r2SCAN+U run on TaVO4 (space group P21/c) finished: maximum phonon frequency = 877 cm^-1, centroid of the phonon DOS = 375 cm^-1, Debye temperature from the first moment of the phonon density of states = 720 K, widest phononic band gap = 0 cm^-1, E_ZPE = 69.8 meV/atom, constant-volume specific heat (Cv, 298 K) = 0.379 kJ/(kg K)
r²SCAN run on cubic Al2Ta3C (space group P4132, No. 213) finished: maximum phonon frequency = 712 cm^-1, centroid of the phonon DOS = 275 cm^-1, Debye temperature from the first moment of the phonon density of states = 527 K, widest phononic band gap = 183 cm^-1, E_ZPE = 51.1 meV/atom, constant-volume specific heat (Cv, 298 K) = 0.207 kJ/(kg K)
r²SCAN run on RbLa9Ir4O24 (space group I4/m) (remark: may be too low, without LO-TO splitting) finished: maximum phonon frequency = 709 cm^-1
r2SCAN+rVV10 run on orthorhombic PbRbPS4 (space group P212121, No. 19) finished: maximum phonon frequency = 588 cm^-1, highest zone-centre LO frequency = 587 cm^-1, centroid of the phonon DOS = 204 cm^-1, Debye temperature from the first moment of the phonon density of states = 391 K, widest phononic band gap = 132 cm^-1, E_ZPE = 37.9 meV/atom
r2SCAN+rVV10 run on CuPt-type GaInAs2 (remark: may be too low, without LO-TO splitting) finished: maximum phonon frequency = 269 cm^-1
r2SCAN+rVV10 run on monoclinic BeHgTe2 (space group Cm, No. 8) finished: maximum phonon frequency = 467 cm^-1, highest zone-centre LO frequency = 461 cm^-1, centroid of the phonon DOS = 173 cm^-1, Debye temperature from the first moment of the phonon density of states = 333 K, widest phononic band gap = 194 cm^-1, E_ZPE = 32.3 meV/atom
r²SCAN run on orthorhombic ZnTeO3 (zinc tellurite) (space group Pbca, No. 61) finished: maximum phonon frequency = 793 cm^-1, centroid of the phonon DOS = 324 cm^-1, Debye temperature from the first moment of the phonon density of states = 622 K, widest phononic band gap = 124 cm^-1, E_ZPE = 60.3 meV/atom, constant-volume specific heat (Cv, 298 K) = 0.409 kJ/(kg K)
r2SCAN+U run on hexagonal AgCoO2 (silver cobalt oxide) (space group P63/mmc, No. 194) finished: maximum phonon frequency = 711 cm^-1, highest zone-centre LO frequency = 711 cm^-1, centroid of the phonon DOS = 389 cm^-1, Debye temperature from the first moment of the phonon density of states = 747 K, widest phononic band gap = 36 cm^-1, E_ZPE = 72.4 meV/atom
r2SCAN+U run on MgMn3O7 (space group R-3) finished: maximum phonon frequency = 735 cm^-1, highest zone-centre LO frequency = 733 cm^-1, centroid of the phonon DOS = 438 cm^-1, Debye temperature from the first moment of the phonon density of states = 841 K, widest phononic band gap = 0 cm^-1, E_ZPE = 81.5 meV/atom
r²SCAN run on orthorhombic Ti2Y2LiO5S2 (space group Immm, No. 71) (remark: may be too low, without LO-TO splitting) finished: maximum phonon frequency = 659 cm^-1
r²SCAN run on tetragonal Al2Y3 (space group P42/mnm, No. 136) finished: maximum phonon frequency = 299 cm^-1, centroid of the phonon DOS = 155 cm^-1, Debye temperature from the first moment of the phonon density of states = 298 K, widest phononic band gap = 42 cm^-1, E_ZPE = 28.9 meV/atom, constant-volume specific heat (Cv, 298 K) = 0.369 kJ/(kg K)
r2SCAN+U run on monoclinic AgFeO2 (silver ferrite) (space group C2/c, No. 15) finished: maximum phonon frequency = 622 cm^-1, centroid of the phonon DOS = 295 cm^-1, Debye temperature from the first moment of the phonon density of states = 565 K, widest phononic band gap = 0 cm^-1, E_ZPE = 54.8 meV/atom, constant-volume specific heat (Cv, 298 K) = 0.419 kJ/(kg K)
r2SCAN+rVV10 run on hexagonal Bi2RhHo6 (space group P-62m, No. 189) finished: maximum phonon frequency = 150 cm^-1, centroid of the phonon DOS = 88 cm^-1, Debye temperature from the first moment of the phonon density of states = 169 K, widest phononic band gap = 0 cm^-1, E_ZPE = 16.4 meV/atom, constant-volume specific heat (Cv, 298 K) = 0.146 kJ/(kg K)
r²SCAN run on BaNb4O6 (space group P4/mmm) (remark: may be too low, without LO-TO splitting) finished: maximum phonon frequency = 633 cm^-1
r2SCAN+U run on CaFe2O4 (space group Cmcm) finished: maximum phonon frequency = 694 cm^-1, highest zone-centre LO frequency = 683 cm^-1, centroid of the phonon DOS = 337 cm^-1, Debye temperature from the first moment of the phonon density of states = 646 K, widest phononic band gap = 0 cm^-1, E_ZPE = 62.7 meV/atom
r²SCAN run on monoclinic AgRuP2O8 (space group C2/m, No. 12) (remark: may be too low, without LO-TO splitting) finished: maximum phonon frequency = 1160 cm^-1
r²SCAN run on orthorhombic TaSr5N4F2 (space group Amm2, No. 38) (remark: has imaginary modes; may be too low, without LO-TO splitting) finished: maximum phonon frequency = 794 cm^-1
r2SCAN+rVV10 run on tetragonal InKTe2 (space group I4/mcm, No. 140) finished: maximum phonon frequency = 192 cm^-1, centroid of the phonon DOS = 100 cm^-1, Debye temperature from the first moment of the phonon density of states = 192 K, widest phononic band gap = 0 cm^-1, E_ZPE = 18.6 meV/atom, constant-volume specific heat (Cv, 298 K) = 0.238 kJ/(kg K)
r²SCAN run on Ba2MgGa2P4 (space group C2/m) finished: maximum phonon frequency = 385 cm^-1, highest zone-centre LO frequency = 385 cm^-1, centroid of the phonon DOS = 178 cm^-1, Debye temperature from the first moment of the phonon density of states = 342 K, widest phononic band gap = 0 cm^-1, E_ZPE = 33.1 meV/atom
r²SCAN run on orthorhombic ScB2C2 (space group Pbam, No. 55) finished: maximum phonon frequency = 1221 cm^-1, centroid of the phonon DOS = 635 cm^-1, Debye temperature from the first moment of the phonon density of states = 1219 K, widest phononic band gap = 49 cm^-1, E_ZPE = 118.2 meV/atom, constant-volume specific heat (Cv, 298 K) = 0.723 kJ/(kg K)
r²SCAN run on pure-silica chabazite (SiO2) (space group R-3m, No. 166) finished: maximum phonon frequency = 1243 cm^-1, centroid of the phonon DOS = 564 cm^-1, Debye temperature from the first moment of the phonon density of states = 1083 K, widest phononic band gap = 237 cm^-1, E_ZPE = 105.0 meV/atom, constant-volume specific heat (Cv, 298 K) = 0.735 kJ/(kg K) [lab value: SiO2 (amorphous): Debye temperature = 494 K (from elastic constants, Spectrosil fused silica, sound velocities)]
r2SCAN+U run on Co3TeO8 (space group P63mc) finished: maximum phonon frequency = 755 cm^-1, centroid of the phonon DOS = 448 cm^-1, Debye temperature from the first moment of the phonon density of states = 859 K, widest phononic band gap = 26 cm^-1, E_ZPE = 83.3 meV/atom, constant-volume specific heat (Cv, 298 K) = 0.469 kJ/(kg K)
r2SCAN+U run on monoclinic PdNiAg2O4 (space group P2/m, No. 10) (remark: may be too low, without LO-TO splitting) finished: maximum phonon frequency = 638 cm^-1
r²SCAN run on La2SiO5 (space group P21/c) finished: maximum phonon frequency = 1024 cm^-1, highest zone-centre LO frequency = 1023 cm^-1, centroid of the phonon DOS = 375 cm^-1, Debye temperature from the first moment of the phonon density of states = 720 K, widest phononic band gap = 277 cm^-1, E_ZPE = 69.8 meV/atom